Calculated properties

crystal & space group & case & method & remark & result \\
\hline
ZrMoZn$_{4}$ & F$\bar{4}$3m & (111) plane strained biaxially by +1%, remaining dimensions unchanged & HSE06 & without LO-TO splitting & highest phonon wavenumber at q = 0 (without LO–TO splitting) 312 cm-1 \\
YBiO$_{4}$ & I4$_{1}$/amd & - & r2SCAN & - & mass density 6.441 g/cm3; mean nearest-neighbour (NN) spacing 2.042 Å; a-axis lattice constant 7.310 Å; unit-cell edge length c 6.984 Å; mean Bi-site bond distance (CN = 4) 1.992 Å \\
Ba$_{2}$NCl & R$\bar{3}$m & - & AM05 & - & mean atomic volume 27.2 A^3/atom \\
Sr$_{2}$TaNbO$_{7}$ & Cm & (001) plane strained biaxially by -4.5%, remaining dimensions unchanged & r2SCAN & - & mean nearest-neighbour (NN) spacing 1.932 Å; minimum first-shell distance around Sr 2.320 Å; maximum first-shell bond length around strontium 2.457 Å \\